- ScCo4Zn (space group F-43m), +4.5% uniaxial strain along [111], other dimensions held: HSE06 density of states within about 0.2 eV of the Fermi energy 0.353 states/eV per atom, spin polarization ratio near the Fermi energy 19.56 %, largest local spin magnetic moment μ_spin 2.019 Bohr magnetons, strain energy E_s 13.10 meV atom⁻¹, applied uniaxial stress (σ > 0 for tension) 6.651 GPa
- Sr2CaAl (space group P4mm): PBEsol (remark: without LO-TO splitting) highest optical phonon frequency at Γ 200 cm-1
- PbSn4S5 (space group R-3m): r2SCAN average volume per atom 24.9 Å³ per atom
- Hg₃S₂Se (space group C2): rVV10 average volume per atom 25.9 Å³ per atom
- CrRu2Zn (space group Fm-3m), at 10 GPa: PET-MAD-S 1.6 (machine-learned potential) average volume per atom 12.4 Å³ per atom
- Cr₂Ni₃Pt₃ (space group Fmmm): HSE06 (remark: doubtful: the cell isn't fully relaxed) magnetic moment per atom 1.28 Bohr magnetons per atom
- CuAgAl₂C₂O₂Cl₈ (space group P1): r²SCAN+D3(BJ) longest O bond length in the first coordination shell 1.131 Å
- zincblende MgTe, -3.6% uniaxial strain along [001], other dimensions held: LDA strain energy E_s 6.490 meV atom⁻¹, applied uniaxial stress (σ > 0 for tension) -1.787 GPa
- NiPd₃In₄ (space group Im3̄m): LDA average volume per atom 16.1 Å³ per atom
- TiRhP (space group F4̄3m): vdW-DF average volume per atom 16.6 Å³ per atom
- GeSi₅C₂ (space group Amm2): LDA (remark: doubtful: it includes the strain energy of another functional's geometry) formation enthalpy 0.32 eV atom⁻¹
- Pb₂Zn₃S₃Se₂ (space group R3m): r2SCAN calculated density 5.540 g/cm³, mean nearest-neighbour distance 2.484 Å, unit-cell parameter a 3.922 Å, lattice parameter c 58.36 Å, mean Pb-site bond distance (CN = 4) 2.943 Å